At the PBEsol level, YTlTe$_{2}$ (No. 140) shows a ρ$_{calc}$ of 7.043 g/cm3, a ⟨d$_{NN}$⟩ of 3.116 Å, a cell parameter a of 8.156 Å, a lattice constant c of 7.776 Å and an avg. NN distance at the Y site (4 neighbors) of 2.977 Å. As measured, YTlTe2 (α-NaFeO2 type, R-3m) has a density of 6.49 g/cm³ (X-ray density).
At the PET-OMAD-S (machine-learned potential) level, Ge$_{3}$C (No. 8) (remark: without LO-TO splitting) shows an ω$_{max}$(Γ) of 618 cm^-1.
At the PBE level, tetragonal GeO$_{2}$ (rutile-type starting structure) (remark: without LO-TO splitting) shows an ω$_{max}$(Γ) of 786 cm^-1. When it is measured, the highest zone-centre phonon is 870 cm⁻¹ (rutile, single crystal, B2g, Raman).
According to SevenNet-l3i5 (machine-learned potential), LaLuF$_{6}$ (No. 10) has a bulk modulus of 81 GPa.